Calculated properties

rVV10 predicts that CO$_2$ (space group Pbcn) has a computed direct band gap of 6.204 eV. DFT-r2SCAN predicts that Al$_5$P$_2$AsSb$_2$ (space group R3m) has a formation energy from the elements of -0.4 eV atom⁻¹. DFT-r2SCAN gives AgPd$_2$Sr$_2$ (space group Immm) a formation energy from the elements of -0.6 eV atom⁻¹. rVV10 gives VW4S6Se4 (space group P3m1) an average DOS within approximately ±0.4 eV of the Fermi level of 0.506 states/eV per atom, a spin polarization near the Fermi level of 2.91 % and a maximum spin magnetic moment on a single atom of 0.645 μB. DFT (LDA) gives Te (space group C2/c) a computed band gap of 0.4 eV. As measured, Te (P3121) has a band gap of 0.33 eV (0 K). r2SCAN-L gives C15 Co$_2$Zr an average DOS within approximately ±0.2 eV of the Fermi level of 1.282 states/eV per atom. DFT-PBEsol gives Ru3Mo2C2N3 (space group R3m) (at 16 GPa) a computed band gap of 0.0 eV. DFT (LDA) predicts that K$_2$CsAsO$_4$ (space group I$\bar{4}$2m) has a computed direct band gap of 3.337 eV. SevenNet-l3i5 (machine-learned potential) predicts that Mn$_5$B$_2$ (space group C2/c) has a cell volume per atom of 9 Å3/atom. DFT-r2SCAN predicts that purple plague (Al$_2$Au) (+2% strain along [110], no Poisson relaxation) has an average nearest-neighbor distance of 2.612 angstrom, a min. Al–1NN distance of 2.612 angstrom and a longest Al bond length in the first coordination shell of 2.624 angstrom. MACE-MPA-0 (machine-learned potential) predicts that K$_2$H$_4$CoS$_2$O$_{10}$ (space group P$\bar{1}$) has an incompressibility of 28 GPa. DFT (LDA) predicts that TaHfBa$_2$O$_6$ (space group P4/mmm) has a cell volume per atom of 14 Å3/atom. r2SCAN+rVV10 predicts that C$_8$H$_6$CrO$_4$ (space group P$\bar{1}$) has a formation energy from the elements of -0.4 eV atom⁻¹. DFT (LDA) gives PtPdNb$_6$ (space group Pm$\bar{3}$) (remark: doubtful: it includes the strain energy of another functional's geometry) a formation energy from the elements of -0.3 eV atom⁻¹. PET-MAD-S 1.6 (machine-learned potential) predicts that Cu$_5$ScSb (space group P4/mmm) has a second-order elastic constant C$_{11}$ of 92.35 GPa, a second-order elastic constant C$_{12}$ of 106.9 GPa, a second-order elastic constant C$_{13}$ of 85.18 GPa, a second-order elastic constant C$_{33}$ of 141.1 GPa and a second-order elastic constant C$_{44}$ of 17.93 GPa. PBEsol+DMFT predicts that WRu3O8 (space group C2/m) (at 5 GPa) has a largest screened d-shell local moment in the paramagnetic phase of 0.523 μB, a largest instantaneous d-electron local moment of 1.571 μB and a quasiparticle mass enhancement of 1.526. OFR2 predicts that Ag5GaAs (space group P4/mmm) has a cell volume per atom of 18 Å3/atom. PET-MAD-S 1.6 (machine-learned potential) predicts that ZnHgBe2TeSe3 (space group Cm) (under biaxial strain of -0.8% in the (001) plane) has a strain energy per atom of 1.020 meV atom⁻¹ and a mean in-plane stress (negative in compression) of -0.871 GPa. DFT-HSE06 gives Ni$_4$Co$_3$Fe$_3$ (space group P3m1) a computed band gap of 0.0 eV. DFT-HSE06 gives Co$_4$NbTa (space group P$\bar{6}$m2) a total magnetic moment per atom of 1.5 μB/atom. DFT-r2SCAN predicts that Ga$_4$AgNi (space group P4/mmm) (uniaxial strain ∥ [001]: -2%) has an a-axis length of 4.044 angstrom, a lattice parameter c of 6.137 angstrom, a calculated density of 7.369 g/cm3, an average nearest-neighbor distance of 2.466 angstrom, a min. Ni–1NN distance of 2.427 angstrom and a longest Ni bond length in the first coordination shell of 2.427 angstrom. BEEF-vdW gives C$_2$H$_{12}$F$_6$N$_2$Si (space group C2/c) a cell volume per atom of 10 Å3/atom. DFT-HSE06 gives Al$_4$CuCoO$_8$ (space group F$\bar{4}$3m) a total magnetic moment per atom of 0.3 μB/atom. SevenNet-0 (machine-learned potential) gives Cu$_4$PbCdO$_6$ (space group Pmm2) a lowest zone-center optical phonon frequency (negative if imaginary) of 38.73 cm^-1.